Calculated properties

A Ga atom (bonded to 4 O; 3.38 Å from the defect) at interstitial H (charge -1; as a hydroxyl; nearest metals Zn at 2.4 Å, Zn at 2.6 Å, In at 2.8 Å, In at 2.8 Å and In at 2.9 Å) in amorphous form of InGaZnO4 was studied in LAK on r²SCAN geometries (remark: such values missed their lab check; a learned potential made the glass; it may ionize in a larger cell; metals trap two of the electrons, and in HSE06 such forms are almost never as stable as charge +1), where its ⁷¹Ga quadrupolar coupling constant C_Q equals 10.7 MHz. An O atom (neighbours Zn at 1.96 Å (which has 4 O), Zn at 1.99 Å (5 O), Zn at 2.07 Å (4 O), In at 2.18 Å (5 O)) in amorphous In-Ga-Zn oxide (In:Ga:Zn = 5:1:6) (defect-free, quenched sample 4) was studied in HSE06 ΔSCF on r²SCAN geometries (remark: not checked against measurements; a learned potential made the glass), where its O 1s core-level binding energy shift relative to the O average in the defect-free film equals -0.05 eV. gaseous IrH(EtCp)(NH2) was studied in ωB97X-D3(BJ), where its electric dipole magnitude equals 2.34 D. the aqueous cleavage of the Si-C bond of Si(OH)3-CH2NH2 (a cluster model of a low-k film, as made or after a plasma) by acid hydrolysis with H3O⁺ (1 M etchant, 3 more waters treated explicitly, associative channel) was studied in PBE0-D3(BJ)/SMD//B3LYP-D4 (remark: this method missed its lab check), where its relative Gibbs energy of the pre-reactive complex (25 °C, separated reactants as zero) equals -46.6 kJ mol⁻¹, its relative Gibbs energy of TS1 (Si-O formation, 25 °C, separated reactants taken as zero) equals -0.5 kJ mol⁻¹, its free energy ΔG of the reaction intermediate referenced to infinitely separated reactants (adduct, 25 °C) equals -2.2 kJ mol⁻¹, its Gibbs free energy of TS2 (Si–C bond cleavage with 2 H transfers) relative to the separated reactants at 25 °C equals 113.6 kJ mol⁻¹ and its Gibbs free energy of the product complex relative to the separated reactants at 25 °C equals -150.0 kJ mol⁻¹. gaseous V(SiH3)3 (name: tris(silyl)vanadium) was studied in ωB97X-D3(BJ), where its smallest vanadium–silicon internuclear separation (central atom to ligand) equals 2.243 Å, its center-to-ligand d_max(V–Si) equals 2.498 Å, its narrowest Si–V–Si angle equals 80 deg and its maximum bond angle θ(Si-V-Si) equals 90 deg. gaseous Hf(vinyl)Cl3 (name: trichloro(vinyl)hafnium) was studied in binary-encounter-Bethe (BEB) theory on Hartree-Fock orbitals with an ωB97M-V threshold (remark: not checked against measurements; Hartree-Fock's electronic state may differ from DFT's), where its total ionisation cross section σ_ion for 100 eV electrons equals 16.5 Å², its total ionisation cross section σ_ion for 200 eV electrons equals 12.9 Å², its total ionisation cross section σ_ion for 500 eV electrons equals 7.51 Å² and its total ionisation cross section σ_ion for 1000 eV electrons equals 4.53 Å². A surface Al atom (bonded to 3 F and 3 O; 0.8 Å below the surface's top heavy atom; one of 14 alike) of (0001) face of alpha-phase Al2O3, fluorinated to 15.3 bridging F per nm² was studied in PBEsol ΔSCF on r²SCAN+rVV10 geometries (remark: its lab check passed, but had no case like this), where its ΔBE(Al 2p3/2) vs. the substrate peak equals 0.39 eV. a single Ru adatom on one layer of pseudomorphic W on Mo(110) was studied in PBEsol (remark: not checked against measurements; the added element's arrangement is assumed), where its hopping barrier along the easiest diffusion direction equals 0.867 eV.